Simulation summary

According to HSE06, Cs<sub>2</sub>AsTe<sub>3</sub> in #14 has a theoretical widest gap near the Fermi level of 1.465 eV and a theoretical gap between filled and empty levels of 1.465 eV.

At the LDA level, NbMoAs4 in P2/m (remark: doubtful: it includes the strain energy of another functional's geometry) shows an energy of formation of -0.44 eV per atom.

According to GGA-PBEsol, the (001) surface of EuI<sub>2</sub> in #14 (7.7 Å thick film) has an electron affinity of 2.67 eV.

At the MS0 level, the (0001) surface of Cs<sub>2</sub>TaBr<sub>6</sub> in #164 (18.8 Å thick film) shows a density of states within about 0.2 eV of the Fermi level of 1.238 states/eV per atom.

According to GGA-PBEsol, ordered Ba<sub>0.5</sub>Ca<sub>0.5</sub>AgSF in #99 has a volume of 18.3 Å³ per atom.

According to r²SCAN, Ga substituting for Zn in La2Pt3Zn2 in P21/m (1 in 8) has a substitution energy of -0.35 eV.

At the revM06 level, substitutional silicon on the carbon site in Al<sub>2</sub>CO in #115 (substitution level 1/8) shows a theoretical widest gap near the Fermi level of 2.583 eV and a theoretical gap between filled and empty levels of 2.583 eV.

According to r²SCAN, LiBaGaP<sub>2</sub> in #12 has a volume of 22.2 Å³ per atom.

At the r²SCAN level, RhPd in #156 shows a lattice constant a of 2.724 Å, a lattice constant c of 8.922 Å, a density of 12.12 g/cm³, a mean distance to the nearest neighbour of 2.678 Å and a shortest distance between two atoms of 2.632 Å.

According to GGA-PBEsol, a thin film exposing the (101) face of MgSc<sub>4</sub>Ag (thickness ≈ 13 Å, Y substituted for the outermost Sc) has a mean distance to the nearest neighbour of 3.056 Å, a height between the outermost atoms of 11.59 Å and a distance from a replaced site to the nearest atom of the rest of the film of 3.117 Å.

At the G0W0+BSE level, a two-dimensional crystal of WSTe in #160 (number of layers: 2) shows a binding energy of the lowest direct exciton of 0.284 eV and an energy of the lowest bright exciton of 1.900 eV.

According to r²SCAN, ordered Ba<sub>0.5</sub>Sr<sub>0.5</sub>GaF<sub>5</sub> in #5 has a theoretical band gap of 6.77 eV.

At the GGA-PBEsol level, a thin film exposing the (111) face of La<sub>6</sub>In<sub>2</sub>N (thickness ≈ 12 Å, indices referred to the ordered cell, Tl substituted for the outermost In) shows a density of states within about 0.2 eV of the Fermi level of 1.285 states/eV per atom.

At the HSE06 level, the (100) surface of Nb<sub>3</sub>Ru<sub>4</sub>Cu in #139 (6.6 Å thick film) shows a density of states within about 0.2 eV of the Fermi level of 0.673 states/eV per atom.

At the HSE06+D3 level, a two-dimensional crystal of 4H-AgI (number of layers: 4) shows a cleavage energy of 0.18 J/m².

According to GGA-PBEsol, the (001) surface of TbNiAl2 in Cmcm (6.8 Å film) has a mean distance to the nearest neighbour of 2.504 Å, a distance between the film's outermost nuclei of 5.853 Å and a shortest distance between two atoms of 2.421 Å.

According to OFR2, Hf<sub>3</sub>Pd<sub>4</sub>Si<sub>4</sub> in #71 has an energy of formation of -0.83 eV per atom.

According to r2SCAN+D4, the (10-10) surface of MgAl<sub>2</sub>B<sub>6</sub> in #191 (18.2 Å thick film) has a work function of 5.11 eV.

According to r²SCAN, Zn6Hg2S6TeSe in Imm2 has a hole mass (harmonic mean over directions) of 0.294 m_e and an energy of mixing from Zn3HgS3Se and Zn3HgS3Te in the Amm2 structure of 1.986 meV/atom.

According to HSE06, Fe substituting for V in rutile VO2 in P42/mnm (1 in 8) (remark: doubtful) has a net spin moment of the cell of 5 μB and a largest spin moment on one atom of 1.185 μB.

At the r²SCAN level, the (11-20) surface of ScAgTe2 in P-3m1 (10.4 Å film) shows a surface energy of 0.50 J/m².

According to r²SCAN, a thin film exposing the (10-10) face of YPt<sub>2</sub>Sn (approximately 12 Å thick) has a work function of 3.77 eV.

At the r²SCAN level, a two-dimensional crystal of Hf<sub>2</sub>TaSn<sub>2</sub>Se<sub>10</sub> in #12 (number of layers: 2) (remark: doubtful: the cells may differ in a second way, such as a distortion that only some of them made, so their differences needn't come from the stated change) shows a work function of 5.53 eV.

At the HSE06 level, the (001) surface of TiNb<sub>10</sub> in #12 (12.3 Å thick film) shows a theoretical band gap of 0.00 eV.